Calculated properties

formula; system; functional; remark; result
reaction Ru(Me-amd)2* + H* → Ru(Me-amd)* + HMe-amd* on Ru(0001); HMe-amd: N,N'-dimethylacetamidine, Me-amd: N,N'-dimethylacetamidinate; optB88-vdW//rev-vdW-DF2; this method puts whole depositions too far uphill; reaction energy with each species adsorbed separately 0.39 eV
dissociation of adsorbed CH2CCH into adsorbed CHCCH and H on Mo(110); -; rev-vdW-DF2; not checked against measurements; reaction energy with each species adsorbed separately -0.33 eV
surface reaction H2(ads) + Cl(ads) → HCl(ads) + H(ads) on Ni-terminated δ-Ni2Si(100) (lattice parameters b < a < c); -; optB88-vdW//rev-vdW-DF2; not checked against measurements; reaction energy with each species adsorbed separately 1.12 eV
elementary step CH3NC(CH3)NCH* + O* → CH3NC(CH3)NC* + OH* on Cu(111); -; rev-vdW-DF2; not checked against measurements; reaction energy with each species adsorbed separately -0.44 eV
acac(ads) + CH3OH(ads) → Hacac(ads) + CH3O(ads) on Ni(111); Hacac: acetylacetone (enol), acac: acetylacetonate; RPBE//rev-vdW-DF2; not checked against measurements; reaction energy with each species adsorbed separately -0.02 eV
dissociation of adsorbed CF2 into adsorbed CF and F on Ir(111); -; r²SCAN+rVV10//rev-vdW-DF2; not checked against measurements; reaction energy with each species adsorbed separately -0.62 eV
hydroxylated α-cristobalite SiO2(101) with 4.9 single silanols per nm²; "reaction O-H* + O-AlCl2* → (O)2AlCl* + HCl (later ligand exchange; following O-H* + AlCl3 → O-AlCl2* + HCl; the grafted Al is bonded to one O and one OH of the surface), 1.63 nm² cell"; HSE06-D3(BJ)//r²SCAN+rVV10; not checked against measurements; "ΔE_rxn (separated products) 1.50 eV; reaction energy to separated products at the most favourable site found 1.41 eV; pre-desorption reaction energy (to adsorbed products) 1.26 eV; energy of desorption of the gaseous product 0.24 eV"
a-Si3N4 surface bearing 4.3 NH2 groups and 4.3 NH groups per nm²; "reaction [C4H8O]* + Mo(CO)6 → [C4H8O]Mo(CO)5* + CO at a full inhibitor layer of butanal (bound by butanal → C4H8O*; 0.9 per nm²), 1.16 nm² cell"; r²SCAN+rVV10; "not checked against measurements; its edge-sharing tetrahedra may be unusually reactive; one patch of a glass that a learned potential made; the slab has a lower form"; energy change of reaction from isolated reactants to adsorbed products 1.44 eV
dissociation of adsorbed NHN into adsorbed N2 and H on Rh(211); -; rev-vdW-DF2; not checked against measurements; reaction energy with each species adsorbed separately -0.58 eV
4H-SiC(11-20) that is otherwise covered with H; reaction CH3* + H* → CH4(g) (recombinative desorption) at two bonded surface atoms (Si-CH3 and C-H), 1.07 nm² cell; HSE06-D3(BJ)//r²SCAN+rVV10; not checked against measurements; "ΔE_rxn (separated products) 2.85 eV; pre-desorption reaction energy (to adsorbed products) 2.62 eV; energy of desorption of the gaseous product 0.23 eV"
pristine (100) surface of TiN; "reaction [CH3S]* + MoCl5 → Cl* + [CH3S]MoCl4* at a full inhibitor layer of methanethiol (bound by MeSH → CH3S* + ½ H2; 6.2 per nm²), less one molecule per cell,, 1.78 nm² cell"; optB88-vdW//r²SCAN+rVV10; not checked against measurements; ΔE_rxn (separated reactants → separated products) -0.44 eV
W(110) with 0.9×10¹⁴ cm⁻² Cl adsorbed on the terrace; etch step *WO + *Cl → WOCl(g) (the W is an adatom, and takes Cl from the terrace), 1.13 nm² cell; rev-vdW-DF2//r²SCAN+rVV10; not checked against measurements; "energy change of the surface reaction up to the adsorbed products, without desorption 0.91 eV; reaction energy to the most stable adsorbed product state found -0.55 eV"
aminated monoclinic HfO2(001) with 3.8 × 10¹⁴ cm⁻² bridging NH2 and 3.8 × 10¹⁴ cm⁻² bridging OH; reaction NH2* + BuSH → SBu* + NH3 (BuSH = butanethiol), 1.06 nm² cell; optB88-vdW//r²SCAN+rVV10; "not checked against measurements; the slab has a lower form"; "energy change of reaction from isolated reactants to adsorbed products -0.63 eV; ΔE_rxn (separated reactants → separated products) -0.13 eV; annealed-surface reaction energy, separated reactants to separated products -0.29 eV; energy required to desorb the gaseous product 0.50 eV"
Ti(C6H6)2* → Ti(C6H6)* + C6H6* on Si-terminated C54-TiSi2(111); -; RPBE//rev-vdW-DF2; this method puts whole depositions too far uphill; reaction energy with each species adsorbed separately -1.67 eV
Co(CH2CHCH2)(CO)2(ads) → Co(CH2CHCH2)(CO)(ads) + CO(ads) on mixed-terminated (Al/Co) CoAl(110); -; RPBE//rev-vdW-DF2; this method puts whole depositions too far uphill; reaction energy with each species adsorbed separately -0.04 eV
(2×1)-reconstructed Si(100) surface with each dimer atom capped by a single F; "etch step (*Si)2SnF2 + F2(g) → (*Si)SnF3 + *SiF (F2 breaking the Sn-Si back bond; once the site has reacted with 1 F2; Sn in place of the reacting Si atom), 1.18 nm² cell"; rev-vdW-DF2//r²SCAN+rVV10; not checked against measurements; product energy minus the sum of the isolated reactant energies -6.17 eV
a-AlOF; ligand transfer F* + Hacac → acac* + HF, which hands acac to a top Al atom (originally bonded to 4 F and 2 O), 1.39 nm² cell; HSE06-D3(BJ)//r²SCAN+rVV10; "not checked against measurements; one site of one small amorphous model; other bonds change too; the starting site has a lower form"; ΔE_rxn (separated reactants → adsorbed products, before desorption) 0.61 eV